Simulation summary

When an O atom (bonded to 2 Ga and 1 Zn; 3.68 Å from the defect) at an O vacancy holding two H (charge +2; as one H on metal and a hydroxyl; the missing O was bonded to 2 In and 1 Ga; nearest metals Ga at 1.7 Å, In at 2.0 Å, In at 2.4 Å, Ga at 3.3 Å and Zn at 3.8 Å) in reduced-density amorphous InGaZnO₄ (ρ = 4.75 g cm⁻³) is calculated with LAK on r2SCAN geometries (remark: such values missed their lab check; a learned potential made the glass), the ¹⁷O NMR quadrupolar coupling parameter C_Q is 4.73 MHz.